Calculated properties

formula; system; method; remark; nearest-neighbor Ti-O distance (charge state -4) [Å]; distance of the Ti atom from the lattice site, charge -4 [Å]
ferroelectric orthorhombic zirconium(IV) oxide; Zr-site Ti; DD-RSH-CAM; this charge state isn't settled; 2.16; 0.08